DFT results

PBEsol predicts that HgPb₂S₂Te (space group Cm, monoclinic) has a me* of 0.25 m_0. LDA predicts that CSe₂ (space group P4₂/mnm, tetragonal) has a me* of 1.19 m_0. BLYP gives BiTaSrO₆ (space group P312, trigonal) a me* of 0.49 m_0. r2SCAN predicts that cubic pyrochlore Ta₂Ca₂O₇ (+1% equibiaxial strain in (001)) has a me* of 0.71 m_0. HSE06+D3 predicts that C₉H₆FNO₃Se (space group P1̄, triclinic) has a me* of 3.17 m_0. Experiment gives unstrained SiC (15R, R3m) an electron mass of 1 m_e. GFN1-xTB (tight binding) predicts that 15R-SiC (-0.8% uniaxial strain parallel to [11̄00]) (remark: doubtful) has a me* of 0.55 m_0. rVV10 gives CIN (space group R3m, rhombohedral) (pressure: 4 GPa) (remark: doubtful) a me* of 0.83 m_0. SG4 gives NbZnAgO₄ (space group I4̄, tetragonal) (-0.75% equibiaxial strain in (001)) a me* of 0.61 m_0.